Calculations on a C dangling bond (backed by three Si) with N in place of the C near the interface of SiO2 on the polar faces of 4H-SiC (0.9 Å into the 4H-SiC from interface 2, the C face, (000-1), of 4H-SiC against SiO2) with DFT-HSE06 (remark: one site in one model; shallow levels aren't counted) yield a stable net charge throughout the forbidden gap of the 4H polytype of SiC of 0.00 e.